First-principles data

DFT (PBEsol) predicts that trigonal Pd₆SnTe₂ (#157) has a density of states within about 0.4 eV of the Fermi level of 0.436 states/eV per atom.

DFT (PBEsol) gives Os_Ir in monoclinic CaIrO₄ (#14) (1 in 4) a density of states within about 0.4 eV of the Fermi level of 0.594 states/eV per atom.

DFT (PBEsol) gives tetragonal Cu₈In (#139) a density of states within about 0.4 eV of the Fermi level of 0.313 states/eV per atom, a shear modulus (Hill average) of 48.10 GPa, a Young's modulus (Hill average) of 130.3 GPa, an elastic constant C11 of 231.6 GPa, an elastic constant C12 of 86.77 GPa and an elastic constant C13 of 131.2 GPa.

r2SCAN+SOC gives Sn_Al (next to 4 N) in monoclinic Al₅N₄As (#8) (1 in 15) a density of states within about 0.4 eV of the Fermi level of 0.074 states/eV per atom.